Simulation summary

| formula | space group | case | method | remark | result |
|---|---|---|---|---|---|
| Sr₂MgAu₃Al₄ | #115 | neutral Al vacancy (site 2 of 3), 30-atom cell | GGA-PBEsol | - | density of states within about 0.4 eV of the Fermi level 0.519 states/eV per atom |
| Ti₄AlSiC₂ | #187 | - | GGA-PBEsol | - | density of states within about 0.4 eV of the Fermi level 0.392 states/eV per atom |
| CaLaIrZn | C2 | - | GGA-PBEsol | - | density of states within about 0.4 eV of the Fermi level 0.653 states/eV per atom |
| Mn₆GeGa | #38 | - | optB88-vdW | - | density of states within about 0.4 eV of the Fermi level 1.219 states/eV per atom; spin polarisation near the Fermi level 31.42 %; largest spin moment on one atom 1.568 μB |
| TiPt4S10 | P-3m1 | neutral S vacancy (site 4 of 5), 45-atom cell | rVV10 | - | density of states within about 0.4 eV of the Fermi level 0.247 states/eV per atom |
| cubic SrNiO₃ | - | Zn-on-Ni substitution, 1 in 8 | HSE | doubtful: the cell isn't fully relaxed | density of states within about 0.4 eV of the Fermi level 0.306 states/eV per atom; spin polarisation near the Fermi level 21.65 %; net spin moment of the cell 2.334 μB; largest spin moment on one atom 1.077 μB |
| Zr₂PdSi₂ | #71 | neutral Si vacancy, 35-atom cell | r²SCAN | - | density of states within about 0.4 eV of the Fermi level 0.595 states/eV per atom |
| D022 NbAl₃ | - | In-on-Nb substitution, 20% In | r²SCAN | - | density of states within about 0.4 eV of the Fermi level 0.394 states/eV per atom |
| Ti₂CoAl₃ | #194 | - | GGA-PBEsol | - | density of states within about 0.4 eV of the Fermi level 0.969 states/eV per atom; spin polarisation near the Fermi level 2.48 %; shear modulus (Hill average) 100.2 GPa; Young's modulus (Hill average) 242.2 GPa; elastic constant C11 261.5 GPa; elastic constant C12 66.37 GPa |
| Zr2CuAs4 | P-4m2 | P substituting for As (site 1 of 3), 1 in 16 | r²SCAN | - | density of states within about 0.4 eV of the Fermi level 0.233 states/eV per atom |
| full-Heusler MnCo₂Si | - | Cd-on-Mn substitution, 12.5% Cd | HSE | - | density of states within about 0.4 eV of the Fermi level 0.203 states/eV per atom; spin polarisation near the Fermi level 49.07 %; net spin moment of the cell 41 μB; largest spin moment on one atom 3.603 μB |
| TaNb2SiC4 | P3m1 | - | r²SCAN | - | density of states within about 0.4 eV of the Fermi level 0.396 states/eV per atom |
| CrMnRh₆ | #187 | neutral Rh vacancy (site 2 of 2), 24-atom cell | r²SCAN | - | density of states within about 0.4 eV of the Fermi level 1.166 states/eV per atom; spin polarisation near the Fermi level 35.43 %; net spin moment of the cell 14.77 μB; largest spin moment on one atom 3.878 μB |
| MgLi3 | Pm-3m | Pb substituting for Li, 1 in 24 | GGA-PBEsol | - | density of states within about 0.4 eV of the Fermi level 0.437 states/eV per atom |
| TiTaRuAl5 | P4/mmm | neutral H interstitial, 32-atom cell | GGA-PBEsol | - | density of states within about 0.4 eV of the Fermi level 0.613 states/eV per atom |
| WMo₁₄Al | #123 | neutral O interstitial, 32-atom cell | HSE12 | - | density of states within about 0.4 eV of the Fermi level 0.378 states/eV per atom |
| Sc₃ZrO₆ | #11 | Br-on-O substitution (site 2 of 6), 1 in 24 | r²SCAN | - | density of states within about 0.4 eV of the Fermi level 0.109 states/eV per atom |
| PdAu7 | Fm-3m | Pt substituting for Pd, 1 in 4 | HSEsol | - | density of states within about 0.4 eV of the Fermi level 0.210 states/eV per atom |
| Ti4VCrN6 | C2/m | neutral N vacancy (next to 1 Cr, 3 Ti and 2 V), 24-atom cell | GGA-PBEsol | - | density of states within about 0.4 eV of the Fermi level 0.509 states/eV per atom; spin polarisation near the Fermi level 2.67 %; net spin moment of the cell 2.552 μB; largest spin moment on one atom 1.803 μB |
| RuSn₅Pb₃ | #189 | - | r²SCAN | - | density of states within about 0.4 eV of the Fermi level 0.538 states/eV per atom; elastic constant C11 59.55 GPa; elastic constant C12 47.18 GPa; elastic constant C13 50.32 GPa; elastic constant C33 76.82 GPa |
| NbWMo14 | P4/mmm | neutral Nb-on-Mo antisite (site 2 of 5), 32-atom cell | r2SCAN+SOC | - | density of states within about 0.4 eV of the Fermi level 0.515 states/eV per atom |
| SrMg₆La₅ | #12 | neutral La vacancy (site 2 of 3), 24-atom cell | TASK | - | density of states within about 0.4 eV of the Fermi level 0.926 states/eV per atom |
| Pd₆CuIn₅ | #12 | neutral Cu-on-In antisite (site 3 of 3), 24-atom cell | GGA-PBEsol | - | density of states within about 0.4 eV of the Fermi level 0.383 states/eV per atom |
| BaMg₄Ge₃ | #123 | neutral Ba self-interstitial, 32-atom cell | HISS | - | density of states within about 0.4 eV of the Fermi level 0.135 states/eV per atom |
| WAl₁₂ | #204 | - | r2SCAN-L | - | density of states within about 0.4 eV of the Fermi level 0.333 states/eV per atom |
| Hf₄AlGaN₂ | #10 | - | SCAN+rVV10 | - | density of states within about 0.4 eV of the Fermi level 0.321 states/eV per atom |
| Fe₂Zr₃Si₄ | #12 | - | HSE | - | density of states within about 0.4 eV of the Fermi level 0.337 states/eV per atom |
| spinel Mg₂VO₄ | - | As-on-O substitution, 1 in 16 | GGA-PBEsol | - | density of states within about 0.4 eV of the Fermi level 0.291 states/eV per atom; spin polarisation near the Fermi level 96.69 %; net spin moment of the cell 3 μB; largest spin moment on one atom 0.976 μB |
| CaPd₄P₂ | #136 | - | r2SCAN-L | - | density of states within about 0.4 eV of the Fermi level 0.529 states/eV per atom |
| Ti₆SnGePt | #174 | - | HSE | - | density of states within about 0.4 eV of the Fermi level 0.653 states/eV per atom; energy of mixing from Ti6Ge2Pt and Ti6Sn2Pt in the P-62m structure -8.422 meV/atom |
| Ag₅Cu | #38 | - | HISS | - | density of states within about 0.4 eV of the Fermi level 0.237 states/eV per atom |
| Y2Ni4CuAs3 | P-4m2 | - | optB88-vdW | - | density of states within about 0.4 eV of the Fermi level 0.566 states/eV per atom |